First-principles data

LAK on r²SCAN geometries run on Zn2SnO4 (P4122) with Mo on 3.12% of the Zn sites (7.7×10²⁰ cm⁻³), periodic array of neutral dopants, site beside 6 O, at the undoped r2SCAN lattice, no spin-orbit coupling (remark: not checked against measurements) finished: band velocity relative to the undoped band's (corrected for the array's band folding, at the Fermi surface) = 0.98, spectral weight kept by the unfolded band (at the Fermi surface) = 99 %, share of the band on Mo (at the Fermi surface) = 0.6 %, share of the band on the replaced atom before doping (at the Fermi surface) = 0.6 %